Calculated properties

| crystal | symmetry | method | remark | result |
|---|---|---|---|---|
| Co3PtSi8 | Pm-3m | PET-OMat-S (machine-learned potential) | - | aggregate shear-wave velocity VS 3.030 km/s; θD^el 424.3 K |
| tricalcium tungstate (Ca3WO6) | C2/m | PBEsol | doubtful | hole effective mass (harmonic mean over directions) 4.352 m_e |
| ordered CuIn0.5Ga0.5Se2 | I-4 | PET-OMat-S+D3(BJ) (machine-learned potential) | - | heat of formation -0.40 eV/atom |
| Zr4RuRh | P4/mmm | PBEsol | - | ρ0λ within the basal plane 10.64 10⁻¹⁶ Ω m²; ρ × λ parallel to the c axis 23.42 10⁻¹⁶ Ω m²; Hill-averaged Poisson ratio 0.310; aggregate compressional wave velocity VP 5.252 km/s; aggregate shear-wave velocity VS 2.755 km/s; θD^el 346.6 K |